DFT results

| compound | symmetry | case | functional | result |
|---|---|---|---|---|
| Cr2RuO6 | Cmmm | - | DFT-PBE | volume 10.0 Å³ per atom |
| Rh2CoSb | I4/mmm | - | DFT-PBE | energy of formation -0.17 eV per atom |
| TaNbAs | P-3m1 | - | DFT-PBE | net moment 0.00 μB per atom |
| PbBe2TiO5 | R3m | - | DFT-r2SCAN | net moment 0.00 μB per atom |
| Li2TiS3 | C2/m | - | DFT-PBE | density 2.65 g/cm³; cohesive energy 4.31 eV/atom |
| K2FeAuF6 | Fm-3m, cubic | gap: HSE06, wavelength: 589, thickness: 500 | r2SCAN+U with independent particles and HSE06's gap, at 589 nm | refractive index at 589 nm, if that lies below the direct gap 1.72; birefringence at 589 nm, if that lies below the direct gap 0.010 |
| TlBiO2 | Pmma | - | r2SCAN+rVV10 | volume 20.0 Å³ per atom |
| Cs2HgTe | Fm-3m, cubic | - | DFT-PBE | calculated least direct gap 1.98 eV |